DFT results

| formula | symmetry | case | theory | remark | result | experiment |
|---|---|---|---|---|---|---|
| Pb5Te4Se | I4/mmm | - | a search for surface states (r²SCAN+rVV10) | may differ on a face or cut of like energy | calculated extension of empty surface states into the gap from the conduction band edge 0.00 eV; calculated extent of occupied surface states into the band gap 0.00 eV; calculated part of the energy gap Eg taken up by surface states 0.00 eV | - |
| Mg10TiSnO8(BO3)4 | C2/m | - | the study of doping limits (r²SCAN, against HSE06's band edges) | - | p-type doping limit relative to the valence band maximum 1.87 eV | - |
| MgTeO4 | P2/c | - | the study of doping limits (r²SCAN, against HSE06's band edges) | - | p-type doping limit relative to the valence band maximum 1.34 eV; n-type pinning energy below the CBM -0.57 eV | - |
| Y5Al2Te2 | Cmce | - | r²SCAN+rVV10 | - | maximum on-site magnetic moment 0.38 μ_B; μ0M 0.14 T; absolute DOS spin polarization at EF 54 %; energy of the lowest non-ferromagnetic order relative to the ferromagnetic state 11 meV per magnetic atom | - |
| Na2CeO3 | C2/c | - | r²SCAN | - | shear modulus 37 GPa; E 94 GPa | - |
| WO3 | P21/c | - | r²SCAN | - | crystallographic density Dx 7.25 g/cm3; E_compound − E_competing phases -60 meV/atom; cohesive energy of the solid 6.42 eV/atom | WO3 (triclinic, P-1): density = 7.16 g/cm³, cohesive energy = 6.3084 eV per atom (0 K) |
| Y2Si | Cmcm | - | GGA-PBEsol | - | calculated bandgap energy 0.00 eV | - |
| NaInTe2 | I4/mcm | - | DD-RSH-CAM with spin-orbit coupling | - | calculated smallest vertical gap relative to the band gap Eg, both from DD-RSH-CAM 0.26 eV | - |
| TlCaCl3 | Cmcm | - | r²SCAN+rVV10 | - | V/N 27.6 Å³/atom | - |
| Ge2Te3 | C2/m | - | HSE | - | calculated lowest direct bandgap 1.34 eV; calculated SOC-corrected band gap 1.13 eV | - |
| B2 PtAl | Pm-3m | - | r²SCAN | - | crystallographic density Dx 12.79 g/cm3; cohesive energy of the solid 5.62 eV/atom; DOS at the Fermi level 0.313 per eV per atom | PtAl (P213): density = 12.8 g/cm³ (X-ray) |
| Zr2Fe3Si | P6_3/mmc | neutral Fe vacancy defect, iron-rich environment | r²SCAN | - | defect formation enthalpy ΔHf 2.93 eV | - |